Mo4Cr2CN5 (P3m1), -3.6% biaxial strain in the (0001) plane, other dimensions held by PBEsol -> mean distance to the nearest neighbour 2.055 Å, shortest distance from Cr to its first shell of neighbours 1.972 Å, longest distance from Cr to its first shell of neighbours 1.999 Å
Ga5AlN4As2 (#156), +0.75% [0001]/[1-100] shear strain by PBEsol -> mean distance to the nearest neighbour 2.021 Å, shortest distance from As to its first shell of neighbours 2.331 Å, longest distance from As to its first shell of neighbours 2.491 Å